Task: estimate the r²SCAN result for an O atom (bonded to 1 In and 2 Zn; 2.51 Å from the defect) at an O vacancy holding one H (charge -1; as H on metal; the missing O was bonded to 2 In, 1 Ga and 1 Zn; nearest metals Ga at 2.1 Å, In at 2.2 Å, Zn at 2.2 Å, In at 2.4 Å and Zn at 3.2 Å) in In-Ga-Zn oxide (amorphous, 1:3:2 metal atomic ratio) (remark: not checked against measurements; a learned potential made the glass; it may ionize in a larger cell; metals trap two of the electrons, and in HSE06 such forms are almost never as stable as charge +1; without the cell's charged background, about 0.2 eV higher per unit of positive charge; with the core hole its sign may differ).
Answer: initial-state O 1s binding-energy shift (relative to its element's mean in the defect-free film) -0.47 eV and initial-state O 1s binding-energy shift (relative to the same atom without the defect) -0.23 eV

Task: estimate the r²SCAN result for an O atom (bonded to 3 Ga; 3.99 Å from the defect) at an O vacancy holding one H (charge +1; as H on metal; the missing O was bonded to 3 Ga; nearest metals Ga at 1.7 Å, Ga at 1.9 Å, Ga at 2.3 Å, Ga at 3.0 Å and Ga at 3.7 Å) in a-Ga2O3 (remark: not checked against measurements; a learned potential made the glass; without the cell's charged background, about 0.2 eV higher per unit of positive charge; with the core hole its sign may differ).
Answer: initial-state O 1s binding-energy shift (relative to its element's mean in the defect-free film) -0.11 eV and initial-state O 1s binding-energy shift (relative to the same atom without the defect) 0.06 eV

Q: What does r²SCAN give for an O atom (bonded to 1 In and 2 Ga; 3.57 Å from the defect) at interstitial H (charge +1; as a hydroxyl; nearest metals Ga at 2.3 Å, Ga at 2.4 Å, In at 2.5 Å, Ga at 3.0 Å and In at 3.0 Å) in a-InGaO (In:Ga = 1:2) (remark: not checked against measurements; a learned potential made the glass; without the cell's charged background, about 0.2 eV higher per unit of positive charge; with the core hole its sign may differ)?
A: The initial-state O 1s binding-energy shift (relative to its element's mean in the defect-free film) is 0.08 eV and the initial-state O 1s binding-energy shift (relative to the same atom without the defect) is 0.18 eV.

Q: What does r²SCAN give for an O atom (bonded to 2 In and 2 Zn; 3.28 Å from the defect) at an O vacancy holding two H (charge +2; as one H on metal and a hydroxyl; the missing O was bonded to 3 In and 1 Zn; nearest metals In at 2.1 Å, In at 2.1 Å, Zn at 2.5 Å, In at 2.6 Å and Zn at 3.2 Å) in In-Ga-Zn oxide (amorphous, 2:1:3 metal atomic ratio) (remark: not checked against measurements; a learned potential made the glass; without the cell's charged background, about 0.2 eV higher per unit of positive charge; with the core hole its sign may differ)?
A: The initial-state O 1s binding-energy shift (relative to its element's mean in the defect-free film) is 0.05 eV and the initial-state O 1s binding-energy shift (relative to the same atom without the defect) is 0.06 eV.

Q: What does r²SCAN give for an O atom (bonded to 5 Zn; 2.90 Å from the defect) at an O vacancy (charge 0; the missing O was bonded to 1 Ga and 3 Zn; nearest metals Zn at 1.5 Å, Ga at 1.6 Å, Zn at 2.0 Å, Zn at 2.7 Å and Zn at 3.5 Å) in amorphous In-Ga-Zn oxide (In:Ga:Zn = 1:3:6) (remark: not checked against measurements; a learned potential made the glass; with the core hole its sign may differ)?
A: The initial-state O 1s binding-energy shift (relative to its element's mean in the defect-free film) is -0.27 eV and the initial-state O 1s binding-energy shift (relative to the same atom without the defect) is -0.11 eV.

Task: estimate the r²SCAN result for an O atom (bonded to 1 In and 3 Zn; 2.68 Å from the defect) at interstitial H (charge +1; as a hydroxyl; nearest metals Zn at 2.4 Å, Zn at 2.5 Å, Zn at 2.5 Å, Zn at 2.6 Å and Zn at 2.6 Å) in amorphous In-Zn oxide (In:Zn = 1:5) (remark: not checked against measurements; a learned potential made the glass; includes a lasting rearrangement of the glass; without the cell's charged background, about 0.2 eV higher per unit of positive charge; with the core hole its sign may differ).
Answer: initial-state O 1s binding-energy shift (relative to its element's mean in the defect-free film) -0.65 eV and initial-state O 1s binding-energy shift (relative to the same atom without the defect) -0.39 eV

Q: What does r²SCAN give for an O atom (bonded to 1 In and 2 Ga; 3.06 Å from the defect) at an O vacancy (charge 0; the missing O was bonded to 3 Ga; nearest metals Ga at 1.4 Å, Ga at 1.8 Å, Ga at 2.2 Å, Ga at 3.4 Å and Ga at 3.4 Å) in amorphous In-Ga oxide (In:Ga = 1:5) (remark: not checked against measurements; a learned potential made the glass; with the core hole its sign may differ)?
A: The initial-state O 1s binding-energy shift (relative to its element's mean in the defect-free film) is -0.07 eV and the initial-state O 1s binding-energy shift (relative to the same atom without the defect) is 0.17 eV.

Task: estimate the r²SCAN result for an O atom (bonded to 1 Ga and 2 Zn; 3.22 Å from the defect) at an O vacancy (charge +2; the missing O was bonded to 1 Ga and 2 Zn; nearest metals Zn at 2.4 Å, Ga at 2.4 Å, Zn at 3.0 Å, Zn at 3.2 Å and Zn at 3.5 Å) in a-GaZnO (Ga:Zn = 1:2) (remark: not checked against measurements; a learned potential made the glass; without the cell's charged background, about 0.2 eV higher per unit of positive charge; with the core hole its sign may differ).
Answer: initial-state O 1s binding-energy shift (relative to its element's mean in the defect-free film) 0.08 eV and initial-state O 1s binding-energy shift (relative to the same atom without the defect) 0.69 eV

Q: What does r²SCAN give for an O atom (bonded to 2 Ga and 2 Zn; 3.06 Å from the defect) at an O vacancy (charge +2; the missing O was bonded to 2 Ga and 1 Zn; nearest metals Zn at 1.5 Å, Ga at 2.1 Å, Ga at 2.9 Å, Zn at 3.1 Å and Ga at 3.3 Å) in a-GaZnO (Ga:Zn = 1:1) (remark: not checked against measurements; a learned potential made the glass; includes a lasting rearrangement of the glass; without the cell's charged background, about 0.2 eV higher per unit of positive charge; with the core hole its sign may differ)?
A: The initial-state O 1s binding-energy shift (relative to its element's mean in the defect-free film) is 1.15 eV and the initial-state O 1s binding-energy shift (relative to the same atom without the defect) is 0.01 eV.

Q: What does r²SCAN give for an O atom (bonded to 3 Ga; 3.24 Å from the defect) at an O vacancy (charge 0; the missing O was bonded to 1 In, 1 Ga and 1 Zn; nearest metals Ga at 1.5 Å, In at 1.6 Å, Zn at 2.2 Å, Ga at 3.3 Å and Ga at 3.6 Å) in amorphous In-Ga-Zn oxide (In:Ga:Zn = 1:4:1) (remark: not checked against measurements; a learned potential made the glass; with the core hole its sign may differ)?
A: The initial-state O 1s binding-energy shift (relative to its element's mean in the defect-free film) is 0.11 eV and the initial-state O 1s binding-energy shift (relative to the same atom without the defect) is 0.12 eV.

Task: estimate the r²SCAN result for an O atom (bonded to 1 In and 2 Ga; 3.26 Å from the defect) at an O vacancy (charge +2; the missing O was bonded to 1 In, 2 Ga and 1 Zn; nearest metals Zn at 2.2 Å, Ga at 2.3 Å, Ga at 2.3 Å, In at 2.5 Å and Ga at 3.3 Å) in In-Ga-Zn oxide (amorphous, 2:3:1 metal atomic ratio) (remark: not checked against measurements; a learned potential made the glass; includes a lasting rearrangement of the glass; without the cell's charged background, about 0.2 eV higher per unit of positive charge; with the core hole its sign may differ).
Answer: initial-state O 1s binding-energy shift (relative to its element's mean in the defect-free film) -0.06 eV and initial-state O 1s binding-energy shift (relative to the same atom without the defect) 0.01 eV

Q: What does r²SCAN give for an O atom (bonded to 3 In; 2.69 Å from the defect) at an O vacancy holding one H (charge +1; as H on metal; the missing O was bonded to 2 In and 2 Ga; nearest metals Ga at 2.0 Å, In at 2.0 Å, In at 2.2 Å, Ga at 2.5 Å and Ga at 3.7 Å) in a-InGaO (In:Ga = 2:1) (remark: not checked against measurements; a learned potential made the glass; without the cell's charged background, about 0.2 eV higher per unit of positive charge; with the core hole its sign may differ)?
A: The initial-state O 1s binding-energy shift (relative to its element's mean in the defect-free film) is -0.51 eV and the initial-state O 1s binding-energy shift (relative to the same atom without the defect) is 0.15 eV.

Q: What does r²SCAN give for an O atom (bonded to 2 Ga and 1 Zn; 3.54 Å from the defect) at interstitial H (charge -1; as H on metal; nearest metals Ga at 1.6 Å, Ga at 3.3 Å, Ga at 3.4 Å, Ga at 3.5 Å and Ga at 3.5 Å) in a-GaZnO (Ga:Zn = 2:1) (remark: not checked against measurements; a learned potential made the glass; usually not the lowest form at this charge; without the cell's charged background, about 0.2 eV higher per unit of positive charge; with the core hole its sign may differ)?
A: The initial-state O 1s binding-energy shift (relative to its element's mean in the defect-free film) is 0.43 eV and the initial-state O 1s binding-energy shift (relative to the same atom without the defect) is -0.45 eV.

Task: estimate the r²SCAN result for an O atom (bonded to 2 In and 2 Zn; to 1 In and 2 Zn without the defect; 2.71 Å from the defect) at an O vacancy holding one H (charge -1; as H on metal; the missing O was bonded to 2 In and 2 Zn; nearest metals Zn at 1.8 Å, Zn at 1.9 Å, In at 2.1 Å, In at 2.6 Å and Zn at 3.7 Å) in In-Ga-Zn oxide (amorphous, 3:1:1 metal atomic ratio) (remark: not checked against measurements; a learned potential made the glass; it may ionize in a larger cell; metals trap two of the electrons, and in HSE06 such forms are almost never as stable as charge +1; without the cell's charged background, about 0.2 eV higher per unit of positive charge; with the core hole its sign may differ).
Answer: initial-state O 1s binding-energy shift (relative to its element's mean in the defect-free film) -0.69 eV and initial-state O 1s binding-energy shift (relative to the same atom without the defect) -0.03 eV

Task: estimate the r²SCAN result for an O atom (bonded to 2 Ga and 1 Zn; 2.90 Å from the defect) at an O vacancy (charge +2; the missing O was bonded to 3 Ga; nearest metals Ga at 1.9 Å, Ga at 2.6 Å, Ga at 2.8 Å, Ga at 3.0 Å and Ga at 3.0 Å) in a-GaZnO (Ga:Zn = 5:1) (remark: not checked against measurements; a learned potential made the glass; includes a lasting rearrangement of the glass; without the cell's charged background, about 0.2 eV higher per unit of positive charge; with the core hole its sign may differ).
Answer: initial-state O 1s binding-energy shift (relative to its element's mean in the defect-free film) 0.02 eV and initial-state O 1s binding-energy shift (relative to the same atom without the defect) 0.31 eV

Q: What does r²SCAN give for an O atom (bonded to 2 In and 1 Ga; 2.97 Å from the defect) at an O vacancy (charge 0; the missing O was bonded to 4 In; nearest metals In at 1.7 Å, In at 2.1 Å, In at 2.1 Å, In at 2.3 Å and Ga at 3.3 Å) in In-Ga-Zn oxide (amorphous, 3:2:1 metal atomic ratio) (remark: not checked against measurements; a learned potential made the glass; with the core hole its sign may differ)?
A: The initial-state O 1s binding-energy shift (relative to its element's mean in the defect-free film) is -0.45 eV and the initial-state O 1s binding-energy shift (relative to the same atom without the defect) is 0.07 eV.

Task: estimate the r²SCAN result for an O atom (bonded to 2 Ga and 2 Zn; 3.21 Å from the defect) at interstitial H (charge -1; as H on metal; nearest metals Zn at 1.6 Å, Zn at 1.7 Å, Zn at 2.5 Å, Zn at 3.0 Å and Ga at 3.0 Å) in amorphous Ga-Zn oxide (Ga:Zn = 1:5) (remark: not checked against measurements; a learned potential made the glass; usually not the lowest form at this charge; includes a lasting rearrangement of the glass; without the cell's charged background, about 0.2 eV higher per unit of positive charge; with the core hole its sign may differ).
Answer: initial-state O 1s binding-energy shift (relative to its element's mean in the defect-free film) -0.37 eV and initial-state O 1s binding-energy shift (relative to the same atom without the defect) -0.05 eV

Q: What does r²SCAN give for an O atom (bonded to 1 Ga and 2 Zn; 1.59 Å from the defect) at interstitial H (charge -1; as a hydroxyl; nearest metals Zn at 2.3 Å, Zn at 2.5 Å, Zn at 2.5 Å, Zn at 2.6 Å and Ga at 2.9 Å) in In-Ga-Zn oxide (amorphous, 1:1:4 metal atomic ratio) (remark: not checked against measurements; a learned potential made the glass; it may ionize in a larger cell; metals trap two of the electrons, and in HSE06 such forms are almost never as stable as charge +1; includes a lasting rearrangement of the glass; without the cell's charged background, about 0.2 eV higher per unit of positive charge; with the core hole its sign may differ)?
A: The initial-state O 1s binding-energy shift (relative to its element's mean in the defect-free film) is -0.02 eV and the initial-state O 1s binding-energy shift (relative to the same atom without the defect) is 0.13 eV.

Q: What does r²SCAN give for an O atom (bonded to 3 In; to 3 In and 1 Zn without the defect; 3.76 Å from the defect) at an O vacancy holding two H (charge +2; as one H on metal and a hydroxyl; the missing O was bonded to 1 In and 3 Zn; nearest metals In at 1.9 Å, Zn at 2.2 Å, Zn at 2.2 Å, Zn at 2.3 Å and In at 3.3 Å) in a-InZnO (In:Zn = 1:3) (remark: not checked against measurements; a learned potential made the glass; without the cell's charged background, about 0.2 eV higher per unit of positive charge; with the core hole its sign may differ)?
A: The initial-state O 1s binding-energy shift (relative to its element's mean in the defect-free film) is -0.07 eV and the initial-state O 1s binding-energy shift (relative to the same atom without the defect) is 0.40 eV.

Task: estimate the r²SCAN result for an O atom (bonded to 2 In and 2 Zn; 2.94 Å from the defect) at interstitial H (charge -1; as a hydroxyl; nearest metals Zn at 2.5 Å, Zn at 2.5 Å, In at 2.7 Å, In at 2.9 Å and Zn at 3.0 Å) in amorphous In-Zn oxide (In:Zn = 1:2) (remark: not checked against measurements; a learned potential made the glass; it may ionize in a larger cell; metals trap two of the electrons, and in HSE06 such forms are almost never as stable as charge +1; includes a lasting rearrangement of the glass; without the cell's charged background, about 0.2 eV higher per unit of positive charge; with the core hole its sign may differ).
Answer: initial-state O 1s binding-energy shift (relative to its element's mean in the defect-free film) 0.07 eV and initial-state O 1s binding-energy shift (relative to the same atom without the defect) 0.14 eV

Q: What does r²SCAN give for an O atom (bonded to 2 In and 2 Ga; 3.97 Å from the defect) at an O vacancy (charge +2; the missing O was bonded to 3 In and 1 Ga; nearest metals In at 1.9 Å, In at 2.2 Å, Ga at 2.4 Å, In at 2.6 Å and In at 3.3 Å) in a-InGaO (In:Ga = 3:1) (remark: not checked against measurements; a learned potential made the glass; without the cell's charged background, about 0.2 eV higher per unit of positive charge; with the core hole its sign may differ)?
A: The initial-state O 1s binding-energy shift (relative to its element's mean in the defect-free film) is 0.86 eV and the initial-state O 1s binding-energy shift (relative to the same atom without the defect) is 0.66 eV.

Q: What does r²SCAN give for an O atom (bonded to 3 In and 1 Ga; 3.77 Å from the defect) at an O vacancy holding two H (charge 0; as two H on metals; the missing O was bonded to 1 In, 2 Ga and 1 Zn; nearest metals Ga at 1.7 Å, Zn at 1.8 Å, In at 2.2 Å, Ga at 3.1 Å and In at 3.7 Å) in amorphous In-Ga-Zn oxide (In:Ga:Zn = 2:1:1) (remark: not checked against measurements; a learned potential made the glass; with the core hole its sign may differ)?
A: The initial-state O 1s binding-energy shift (relative to its element's mean in the defect-free film) is 0.27 eV and the initial-state O 1s binding-energy shift (relative to the same atom without the defect) is 0.08 eV.

Task: estimate the r²SCAN result for an O atom (bonded to 3 In; 3.99 Å from the defect) at interstitial H (charge -1; as H on metal; nearest metals Zn at 1.7 Å, In at 1.9 Å, Zn at 2.6 Å, In at 3.2 Å and In at 3.3 Å) in amorphous In-Ga-Zn oxide (In:Ga:Zn = 5:1:3) (remark: not checked against measurements; a learned potential made the glass; usually not the lowest form at this charge; includes a lasting rearrangement of the glass; without the cell's charged background, about 0.2 eV higher per unit of positive charge; with the core hole its sign may differ).
Answer: initial-state O 1s binding-energy shift (relative to its element's mean in the defect-free film) -0.28 eV and initial-state O 1s binding-energy shift (relative to the same atom without the defect) 0.05 eV

Task: estimate the r²SCAN result for an O atom (of a hydroxyl; neighbours Zn at 2.00 Å (which has 4 O), Zn at 2.08 Å (5 O), In at 2.30 Å (6 O); H at 0.976 Å; 0.98 Å from the defect) at interstitial H (charge -1; as a hydroxyl; nearest metals Zn at 2.4 Å, Zn at 2.5 Å, In at 2.7 Å, In at 2.8 Å and In at 3.0 Å) in a-InZnO (In:Zn = 2:1) (remark: not checked against measurements; a learned potential made the glass; metals trap two of the electrons, and in HSE06 such forms are almost never as stable as charge +1; includes a lasting rearrangement of the glass; without the cell's charged background, about 0.2 eV higher per unit of positive charge; with the core hole its sign may differ).
Answer: initial-state O 1s binding-energy shift (relative to its element's mean in the defect-free film) 0.40 eV and initial-state O 1s binding-energy shift (relative to the same atom without the defect) 0.51 eV

Q: What does r²SCAN give for an O atom (bonded to 2 In, 1 Ga and 1 Zn; 2.84 Å from the defect) at an O vacancy with one H 3.2 Å away (charge -1; as H on metal; the missing O was bonded to 1 In, 1 Ga and 1 Zn; the metals nearest to the vacant site are In at 1.7 Å, In at 2.0 Å, In at 2.3 Å, Zn at 2.3 Å and Zn at 3.7 Å) in amorphous In-Ga-Zn oxide (In:Ga:Zn = 5:1:6) (remark: not checked against measurements; a learned potential made the glass; the structure isn't a minimum in HSE06; metals trap two of the electrons, and in HSE06 such forms are almost never as stable as charge +1; without the cell's charged background, about 0.2 eV higher per unit of positive charge; with the core hole its sign may differ)?
A: The initial-state O 1s binding-energy shift (relative to its element's mean in the defect-free film) is 0.18 eV and the initial-state O 1s binding-energy shift (relative to the same atom without the defect) is 0.06 eV.

Q: What does r²SCAN give for an O atom (bonded to 3 In; 2.80 Å from the defect) at an O vacancy (charge 0; the missing O was bonded to 4 In; nearest metals In at 2.0 Å, In at 2.1 Å, In at 2.5 Å, In at 2.7 Å and Ga at 3.4 Å) in In-Ga-Zn oxide (amorphous, 4:1:1 metal atomic ratio) (remark: not checked against measurements; a learned potential made the glass; with the core hole its sign may differ)?
A: The initial-state O 1s binding-energy shift (relative to its element's mean in the defect-free film) is -0.16 eV and the initial-state O 1s binding-energy shift (relative to the same atom without the defect) is 0.48 eV.

Q: What does r²SCAN give for an O atom (bonded to 1 Ga and 3 Zn; to 1 Ga and 2 Zn without the defect; 3.42 Å from the defect) at an O vacancy holding one H (charge -1; as H on metal; the missing O was bonded to 1 Ga and 2 Zn; nearest metals Zn at 1.2 Å, Zn at 1.8 Å, Ga at 1.9 Å, Zn at 3.3 Å and Ga at 3.8 Å) in low-density non-crystalline InGaZnO4 (mass density 5.53 g/cm³) (remark: not checked against measurements; a learned potential made the glass; it may ionize in a larger cell; metals trap two of the electrons, and in HSE06 such forms are almost never as stable as charge +1; without the cell's charged background, about 0.2 eV higher per unit of positive charge; with the core hole its sign may differ)?
A: The initial-state O 1s binding-energy shift (relative to its element's mean in the defect-free film) is -0.44 eV and the initial-state O 1s binding-energy shift (relative to the same atom without the defect) is 0.16 eV.

Q: What does r²SCAN give for an O atom (bonded to 3 In; 3.63 Å from the defect) at interstitial H (charge +1; as a hydroxyl; nearest metals In at 2.6 Å, In at 2.7 Å, In at 2.8 Å, In at 2.9 Å and In at 2.9 Å) in a-In2O3 (remark: not checked against measurements; a learned potential made the glass; without the cell's charged background, about 0.2 eV higher per unit of positive charge; with the core hole its sign may differ)?
A: The initial-state O 1s binding-energy shift (relative to its element's mean in the defect-free film) is -0.13 eV and the initial-state O 1s binding-energy shift (relative to the same atom without the defect) is 0.28 eV.

Q: What does r²SCAN give for an O atom (bonded to 4 In; 3.10 Å from the defect) at an O vacancy holding one H (charge +1; as H on metal; the missing O was bonded to 3 In; nearest metals In at 2.0 Å, In at 2.0 Å, In at 2.2 Å, Zn at 3.3 Å and In at 3.6 Å) in a-InZnO (In:Zn = 5:1) (remark: not checked against measurements; a learned potential made the glass; without the cell's charged background, about 0.2 eV higher per unit of positive charge; with the core hole its sign may differ)?
A: The initial-state O 1s binding-energy shift (relative to its element's mean in the defect-free film) is 0.16 eV and the initial-state O 1s binding-energy shift (relative to the same atom without the defect) is 0.18 eV.

Q: What does r²SCAN give for an O atom (bonded to 1 In, 1 Ga and 2 Zn; 3.40 Å from the defect) at interstitial H (charge -1; as a hydroxyl; nearest metals Zn at 2.5 Å, Zn at 2.6 Å, Ga at 2.7 Å, In at 2.9 Å and Zn at 3.0 Å) in In-Ga-Zn oxide (amorphous, 1:1:2 metal atomic ratio) (remark: not checked against measurements; a learned potential made the glass; metals trap two of the electrons, and in HSE06 such forms are almost never as stable as charge +1; includes a lasting rearrangement of the glass; without the cell's charged background, about 0.2 eV higher per unit of positive charge; with the core hole its sign may differ)?
A: The initial-state O 1s binding-energy shift (relative to its element's mean in the defect-free film) is -0.23 eV and the initial-state O 1s binding-energy shift (relative to the same atom without the defect) is 0.08 eV.